DFT results

According to harmonic transition-state theory on RPBE//rev-vdW-DF2, the reaction Al(MeCp)I* → Al(MeCp)* + I* on Al/Sc-terminated Al3Sc(111) has a common logarithm of the rate constant of the back reaction in s⁻¹ per site, at 300 °C and unit coverages of 8.5. According to r²SCAN with a full core hole, an O atom (neighbours Ga at 1.85 Å (which has 4 O), Zn at 1.90 Å (4 O), Ga at 2.09 Å (5 O); 3.48 Å from the defect) at an O vacancy (charge +2; the missing O was bonded to 3 Ga; nearest metals Ga at 1.7 Å, Ga at 1.9 Å, Zn at 3.1 Å, Zn at 3.3 Å and Ga at 3.4 Å) in non-crystalline In–Ga–Zn oxide with [In]:[Ga]:[Zn] = 1:3:2 (remark: such values missed their lab check; a learned potential made the glass; includes a lasting rearrangement of the glass) has an O K-edge onset energy relative to that of the same atom in the defect-free cell of -0.64 eV and an O K-edge absorption centroid shift relative to the same atom without the defect of 0.27 eV. At the rev-vdW-DF2//r²SCAN+rVV10 level, the reaction [C5HF6O2]* + HfCl4 → Cl* + [C5HF6O2]HfCl3* at a full inhibitor layer of hexafluoroacetylacetone (enol) (bound by Hhfac → C5HO2F6* + ½ H2; 2.7 per nm²) on pristine Cu(111) (1.48 nm² supercell) (remark: not checked against measurements; a product has no bond to the surface, and might desorb) shows a reaction energy before product desorption, relative to the separated reactants of -1.42 eV. According to LAK ΔSCF on r²SCAN geometries, an In atom (neighbours O at 2.02, 2.05, 2.13 and 2.13 Å; nearest metal Zn at 3.04 Å; 2.29 Å from the defect) at an O vacancy (charge +2; the missing O was bonded to 1 In, 1 Ga and 2 Zn; nearest metals Zn at 2.0 Å, Ga at 2.1 Å, In at 2.3 Å, Zn at 2.8 Å and Zn at 3.0 Å) in amorphous In-Ga-Zn oxide (In:Ga:Zn = 5:1:6) (remark: not checked against measurements; a learned potential made the glass; without the cell's charged background, about 0.2 eV higher per unit of positive charge) has an In 3d BE shift vs. mean In BE of the defect-free film of 0.46 eV. At the PBEsol ΔSCF on r²SCAN geometries level, Al on Zr's site next to a vacancy of O in monoclinic ZrO2 (space group P21/c) (charge -1, on the O site with 4 Zr at 2.15 to 2.27 Å, atom: O with 1 Al at 1.99 Å and 3 Zr at 2.16 to 2.56 Å, 2.0 Å from the defect) (remark: such values missed their lab check) shows an O 1s core-level shift relative to the same site in the perfect crystal of -0.52 eV and an O 1s BE shift referenced to the mean over O sites in the pristine host of -0.30 eV. At the PBE0-D3(BJ)/SMD//B3LYP-D4 level, the breaking of the Ga-P bond in a cluster model of GaP, Ga(OH)2(H2O)-PH2, on reaction with H3PO4 in the aqueous phase (with 3 extra explicit water molecules and 1 M etchant, route where the new group first attaches to the metal) (remark: this method missed its lab check; the metal has fewer neighbors than in many solids, so may react far more easily than its film; the metal may hold too few waters; ωB97M-V's barriers on metals are below measured ones) shows a free energy of activation ΔG_act (25 °C, max. rise from reactants or any prior minimum) of 60.1 kJ/mol and a log10 of the Eyring rate constant per bond (s⁻¹) at 25 °C and 1 M etchant of 2.3. According to ωB97M-V//r²SCAN+rVV10, Hf(OMe)4 adsorbed on Si(100)-(2×1), with one H on each dimer atom (molecularly adsorbed at 0.85 per nm²) (remark: not checked against measurements; counts from the monomer, though the vapour can be largely dimers) has an adsorption energy, negative when adsorption is favourable of -0.58 eV. According to CCSD(T)//ωB97X-D3(BJ), gaseous GeF(NH2)3 (name: triaminofluorogermane) (remark: not checked against measurements) has an ionisation energy (vertical) of 10.38 eV and an AIE of 9.26 eV. At the DFT-HSE06 level, monoclinic (P21/c) HfO2 with Si on 6.25% of cation sites, the dopants filling adjacent cation planes in turn, normal to the polar phase's b axis (unstrained Hf30Si2O64 supercell) (remark: not checked against measurements) shows an average ion-clamped dielectric constant ε∞ of 4.20. At the scalar-relativistic r²SCAN level, an isolated neutral As–Bi atom pair (head-on approach along the lowest potential curve found, at the stated c.m. energy) (remark: not checked against measurements) shows a minimum interatomic separation R_min in a collision at 300 eV of 0.950 Å, a minimum interatomic separation R_min in a collision at 1000 eV of 0.705 Å and a minimum interatomic separation R_min in a collision at 3000 eV of 0.514 Å. At the DD-PBE0 on HSE06 geometries level, the N_O defect in rutile germania (charge 0, spin 1/2, about C2v symmetry, nucleus: N with 3 Ge at 1.91 to 1.93 Å, part of the defect and with the most spin) shows an isotropic hyperfine parameter A_iso of ¹⁴N of 34.0 MHz, a dipolar hyperfine coupling T of ¹⁴N (A∥ = A_iso + 2T) of 42.4 MHz, a ¹⁴N quadrupole coupling constant e²qQ/h of 3.90 MHz and a ∫(ρ↑ − ρ↓) dV over the atom's Voronoi cell of 0.900 electrons. According to DFT-r2SCAN, the Na_i defect in 4H-silicon carbide (4H phase, in the +1 charge state) has a sodium–silicon separation for the 4th to 6th closest neighbouring silicon atoms of 2.47 Å and a Na–Si stretching force constant for the 4th to 6th nearest Si atoms of 5.0 eV/Å².